DFT results

According to revTPSS, B2 AlIr has a cell volume per atom of 13 A^3/atom.